Calculated properties

rhombohedral MnCr2SnO6 (space group R3) | r2SCAN+U | u_rms of Mn along c at 298 K 0.080 Å | Mn RMS displacement ⊥ c at 298 K 0.069 Å | u_rms of Cr along c at 298 K 0.057 Å | Cr RMS displacement ⊥ c at 298 K 0.054 Å | u_rms of Sn along c at 298 K 0.058 Å | Sn RMS displacement ⊥ c at 298 K 0.054 Å